compound; system; functional; remark; result
amorphous SiO2 with 4.1 OH per nm², carrying the product of O-H* + MoCp2H2 → O-MoH(C5H5)2* + H2; H2 adsorbed, 1.45 nm² cell; transition-state theory on rev-vdW-DF2//r2SCAN+rVV10; "not checked against measurements; one patch of a glass that a learned potential made; the precursor's own reaction is doubtful; the slab has a lower form"; "Arrhenius Ea for molecular desorption at 250 °C 0.05 eV; 150 °C rate constant for desorption as the intact molecule, as log10(k/s⁻¹) 12.5; 250 °C rate constant for desorption as the intact molecule, as log10(k/s⁻¹) 12.6; 350 °C rate constant for desorption as the intact molecule, as log10(k/s⁻¹) 12.7; 450 °C rate constant for desorption as the intact molecule, as log10(k/s⁻¹) 12.7"
bare W(110) surface; "tetrakis(dimethylamido)hafnium adsorbed on a full inhibitor layer of 1,2-ethanedithiol (bound by ethanedithiol → C2H4* + 2 S* + H2; 2.0 per nm²), less one molecule per cell,, 1.48 nm² cell"; transition-state theory on rev-vdW-DF2//r2SCAN+rVV10; "not checked against measurements; with estimated vibrations"; "Arrhenius Ea for molecular desorption at 250 °C 1.30 eV; 150 °C rate constant for desorption as the intact molecule, as log10(k/s⁻¹) 8.2; 250 °C rate constant for desorption as the intact molecule, as log10(k/s⁻¹) 11.2"
a-HfO₂ slab with 6.7 surface OH per nm²; (cyclopentadienyl)tris(dimethylamido)hafnium adsorbed, 1.19 nm² cell; transition-state theory on ωB97M-V//r2SCAN+rVV10; "not checked against measurements; includes a rearrangement of the surface; one patch of a glass that a learned potential made"; "Arrhenius Ea for molecular desorption at 250 °C 1.78 eV; 150 °C rate constant for desorption as the intact molecule, as log10(k/s⁻¹) 2.4; 250 °C rate constant for desorption as the intact molecule, as log10(k/s⁻¹) 6.4; 350 °C rate constant for desorption as the intact molecule, as log10(k/s⁻¹) 9.2; 450 °C rate constant for desorption as the intact molecule, as log10(k/s⁻¹) 11.1"
a-Al₂O₃ slab with 7.2 surface OH per nm²; "bis(ethylcyclopentadienyl)ruthenium adsorbed on a full inhibitor layer of aniline (bound by aniline + OH* → C6H6N* + H2O; 4.5 per nm²), 1.11 nm² cell"; transition-state theory on HSE06-D3(BJ)//r2SCAN+rVV10; "not checked against measurements; one patch of a glass that a learned potential made; the slab has a lower form; with estimated vibrations"; "Arrhenius Ea for molecular desorption at 250 °C 0.62 eV; 150 °C rate constant for desorption as the intact molecule, as log10(k/s⁻¹) 10.9; 250 °C rate constant for desorption as the intact molecule, as log10(k/s⁻¹) 12.3"
bare Cu(111) surface; "HfI4 adsorbed on a full inhibitor layer of acetylacetone (enol) (bound by Hacac → C5H7O2* + ½ H2; 2.7 per nm²), less one molecule per cell,, 1.48 nm² cell"; transition-state theory on rev-vdW-DF2//r2SCAN+rVV10; "not checked against measurements; the inhibitors move aside, over an unknown barrier; with estimated vibrations"; "Arrhenius Ea for molecular desorption at 250 °C 3.01 eV; 150 °C rate constant for desorption as the intact molecule, as log10(k/s⁻¹) -17.7; 250 °C rate constant for desorption as the intact molecule, as log10(k/s⁻¹) -10.8; 350 °C rate constant for desorption as the intact molecule, as log10(k/s⁻¹) -6.2"
a-Si₃N₄ with 4.3 NH₂/nm² and 4.3 NH/nm²; tris(cyclopentadienyl)lanthanum adsorbed, 1.16 nm² cell; transition-state theory on rev-vdW-DF2//r2SCAN+rVV10; "not checked against measurements; one patch of a glass that a learned potential made; the slab has a lower form"; "Arrhenius Ea for molecular desorption at 250 °C 1.30 eV; 150 °C rate constant for desorption as the intact molecule, as log10(k/s⁻¹) 3.3; 250 °C rate constant for desorption as the intact molecule, as log10(k/s⁻¹) 6.3; 350 °C rate constant for desorption as the intact molecule, as log10(k/s⁻¹) 8.3; 450 °C rate constant for desorption as the intact molecule, as log10(k/s⁻¹) 9.7"
clean TiN(100) surface; "tetrakis(dimethylamido)zirconium adsorbed on a full inhibitor layer of acetic acid (bound by AcOH → C2H3O2* + ½ H2; 5.6 per nm²), less one molecule per cell,, 1.78 nm² cell"; transition-state theory on r2SCAN+rVV10; "not checked against measurements; its electronic state is in doubt; with estimated vibrations"; "Arrhenius Ea for molecular desorption at 250 °C 1.11 eV; base-10 logarithm of the Arrhenius A factor for non-dissociative desorption in s⁻¹ at 250 °C 19.0; 150 °C rate constant for desorption as the intact molecule, as log10(k/s⁻¹) 5.7; 250 °C rate constant for desorption as the intact molecule, as log10(k/s⁻¹) 8.3; 350 °C rate constant for desorption as the intact molecule, as log10(k/s⁻¹) 10.0"
bare Ru(0001) surface; tetrakis(dimethylamido)hafnium adsorbed, 1.01 nm² cell; transition-state theory on r2SCAN+rVV10; crowded by its periodic images; "Arrhenius Ea for molecular desorption at 250 °C 3.99 eV; base-10 logarithm of the Arrhenius A factor for non-dissociative desorption in s⁻¹ at 250 °C 23.6; 150 °C rate constant for desorption as the intact molecule, as log10(k/s⁻¹) -23.9; 250 °C rate constant for desorption as the intact molecule, as log10(k/s⁻¹) -14.8; 350 °C rate constant for desorption as the intact molecule, as log10(k/s⁻¹) -8.6; 450 °C rate constant for desorption as the intact molecule, as log10(k/s⁻¹) -4.2"
Si(100)-(2×1), with one OH and one H on each dimer, and every OH on the same side of the row; "bis(ethylcyclopentadienyl)ruthenium adsorbed on a full inhibitor layer of (dimethylamino)trimethylsilane (bound by SiMe3(NMe2) + H* → SiC3H9* + C2H7N; 3.4 per nm²), less one molecule per cell,, 1.18 nm² cell"; transition-state theory on optB88-vdW//r2SCAN+rVV10; "not checked against measurements; with estimated vibrations"; "Arrhenius Ea for molecular desorption at 250 °C 1.15 eV; 150 °C rate constant for desorption as the intact molecule, as log10(k/s⁻¹) 4.6; 250 °C rate constant for desorption as the intact molecule, as log10(k/s⁻¹) 7.2; 350 °C rate constant for desorption as the intact molecule, as log10(k/s⁻¹) 9.0"
bare Mo(110) surface; "MoOCl4 adsorbed on a full inhibitor layer of butylphosphonic acid (bound by BuPO3H2 → PC4H10O3* + ½ H2; 5.9 per nm²), 1.54 nm² cell"; transition-state theory on rev-vdW-DF2//r2SCAN+rVV10; "not checked against measurements; each molecule is taken to wait as the bound ion; the adsorbed precursor is ionized, so this holds only at about one per cell; with estimated vibrations"; "Arrhenius Ea for molecular desorption at 400 °C 1.48 eV; 250 °C rate constant for desorption as the intact molecule, as log10(k/s⁻¹) 2.3; 400 °C rate constant for desorption as the intact molecule, as log10(k/s⁻¹) 5.5; 550 °C rate constant for desorption as the intact molecule, as log10(k/s⁻¹) 7.5"